First-principles data

AgTe3 [R-3m], wavelength: 633, thickness: 10 by r2SCAN+rVV10, for the best-conducting or the mean polarisation (remark: above a zero of ε1 at 0.63 eV that is too damped to count) -> first plasmon energy Ep (best-conducting or mean polarisation) 16.01 eV
CuSrAsF [P4/nmm] by r2SCAN+rVV10, for the best-conducting or the mean polarisation -> first plasmon energy Ep (best-conducting or mean polarisation) 1.74 eV
Cr5Na9O10 [P-3m1], wavelength: 633, thickness: 10 by r2SCAN, for the best-conducting or the mean polarisation -> first plasmon energy Ep (best-conducting or mean polarisation) 2.11 eV, photon energy at which the interband ε2 reaches 1 for the best-conducting or the mean polarization 0.54 eV
TiLuN2 [P4/nmm] by r2SCAN+rVV10, for the best-conducting or the mean polarisation (remark: above a zero of ε1 at 1.68 eV that is too damped to count) -> first plasmon energy Ep (best-conducting or mean polarisation) 14.29 eV
Heusler Ru2TiAl [Fm-3m] by r2SCAN, for the best-conducting or the mean polarisation (remark: above a zero of ε1 at 1.37 eV that is too damped to count) -> first plasmon energy Ep (best-conducting or mean polarisation) 8.16 eV
NbMo2Al [Fm-3m] by r2SCAN, for the best-conducting or the mean polarisation (remark: above a zero of ε1 at 1.67 eV that is too damped to count) -> first plasmon energy Ep (best-conducting or mean polarisation) 9.40 eV
vasilite (Pd16S7) by r2SCAN, for the best-conducting or the mean polarisation (remark: above a zero of ε1 at 0.44 eV that is too damped to count) -> first plasmon energy Ep (best-conducting or mean polarisation) 16.20 eV
In5Pt3Cs3 [P-6m2] by r2SCAN, for the best-conducting or the mean polarisation (remark: above a zero of ε1 at 0.74 eV that is too damped to count) -> first plasmon energy Ep (best-conducting or mean polarisation) 2.91 eV
Th3Pd5-type Y3Si5 by r2SCAN, for the best-conducting or the mean polarisation (remark: above a zero of ε1 at 0.99 eV that is too damped to count) -> first plasmon energy Ep (best-conducting or mean polarisation) 16.10 eV
Au2AgRb2 [Immm] by r2SCAN+rVV10, for the best-conducting or the mean polarisation -> first plasmon energy Ep (best-conducting or mean polarisation) 6.44 eV
Ni3Sr4H12 [Im-3m] by r2SCAN, for the best-conducting or the mean polarisation -> first plasmon energy Ep (best-conducting or mean polarisation) 1.96 eV
IrTe2 [Pnnm] by r2SCAN, for the best-conducting or the mean polarisation (remark: above a zero of ε1 at 1.22 eV that is too damped to count) -> first plasmon energy Ep (best-conducting or mean polarisation) 20.33 eV
W13Ti3La8O51 [P3m1], wavelength: 633, thickness: 10 by r2SCAN, for the best-conducting or the mean polarisation -> first plasmon energy Ep (best-conducting or mean polarisation) 2.01 eV
NbNa2N2 [R-3m] by r2SCAN+rVV10, for the best-conducting or the mean polarisation -> first plasmon energy Ep (best-conducting or mean polarisation) 1.45 eV
Sc4SbSeI4 [P2/m] by r2SCAN, for the best-conducting or the mean polarisation (remark: above a zero of ε1 at 1.24 eV that is too damped to count) -> first plasmon energy Ep (best-conducting or mean polarisation) 16.89 eV
ZnAu2Na2 [I4/mmm] by r2SCAN, for the best-conducting or the mean polarisation -> first plasmon energy Ep (best-conducting or mean polarisation) 9.52 eV
CsYAgTe3 [Cmcm] by r2SCAN, for the best-conducting or the mean polarisation -> first plasmon energy Ep (best-conducting or mean polarisation) 1.61 eV
CuLiSi [Pnma] by r2SCAN, for the best-conducting or the mean polarisation -> first plasmon energy Ep (best-conducting or mean polarisation) 3.30 eV
AuSb2 [Pa-3], wavelength: 633, thickness: 10 by r2SCAN, for the best-conducting or the mean polarisation (remark: above a zero of ε1 at 1.00 eV that is too damped to count) -> first plasmon energy Ep (best-conducting or mean polarisation) 15.09 eV
Cu21OTe16 [Pm], wavelength: 633, thickness: 10 by PBEsol, for the best-conducting or the mean polarisation (remark: above a zero of ε1 at 1.88 eV that is too damped to count) -> first plasmon energy Ep (best-conducting or mean polarisation) 15.53 eV
DySr3O4 [C2/m] by r2SCAN+rVV10, for the best-conducting or the mean polarisation -> first plasmon energy Ep (best-conducting or mean polarisation) 2.19 eV
Hf2CN [R-3m] by r2SCAN, for the best-conducting or the mean polarisation (remark: above a zero of ε1 at 2.31 eV that is too damped to count) -> first plasmon energy Ep (best-conducting or mean polarisation) 22.18 eV
Ti4CO3 [Pm-3m] by r2SCAN, for the best-conducting or the mean polarisation (remark: above a zero of ε1 at 3.41 eV that is too damped to count) -> first plasmon energy Ep (best-conducting or mean polarisation) 13.21 eV
BiLa4Te3 [Pm-3m] by r2SCAN, for the best-conducting or the mean polarisation (remark: above a zero of ε1 at 1.43 eV that is too damped to count) -> first plasmon energy Ep (best-conducting or mean polarisation) 10.35 eV
rock-salt SnAs [Fm-3m] by r2SCAN+rVV10, for the best-conducting or the mean polarisation (remark: above a zero of ε1 at 1.33 eV that is too damped to count) -> first plasmon energy Ep (best-conducting or mean polarisation) 16.16 eV
In2Ge2O6F [Fd-3m] by r2SCAN+rVV10, for the best-conducting or the mean polarisation -> first plasmon energy Ep (best-conducting or mean polarisation) 0.87 eV
TiZr2S3Cl3 [Pmmn], wavelength: 633, thickness: 10 by r2SCAN+rVV10, for the best-conducting or the mean polarisation -> first plasmon energy Ep (best-conducting or mean polarisation) 2.14 eV
BeNiSi [Pnma] by r2SCAN, for the best-conducting or the mean polarisation (remark: above a zero of ε1 at 1.14 eV that is too damped to count) -> first plasmon energy Ep (best-conducting or mean polarisation) 20.60 eV
MgZr2N3 [C2/m] by r2SCAN, for the best-conducting or the mean polarisation -> first plasmon energy Ep (best-conducting or mean polarisation) 1.88 eV
TiAcO3 [Pnma], wavelength: 633, thickness: 10 by r2SCAN, for the best-conducting or the mean polarisation -> first plasmon energy Ep (best-conducting or mean polarisation) 1.49 eV
ZrScN2 [R-3m] by r2SCAN+rVV10, for the best-conducting or the mean polarisation -> first plasmon energy Ep (best-conducting or mean polarisation) 2.39 eV
NbTaBa2O6 [Fm-3m] by r2SCAN, for the best-conducting or the mean polarisation -> first plasmon energy Ep (best-conducting or mean polarisation) 2.03 eV